Computed values

compound & space group & system & theory & calculated E$_{gap}$ [eV] \\
\hline
La2ScAl3O9 & Cmmm & on the lattice of La2YAl3O9 & PBE & 2.18 \\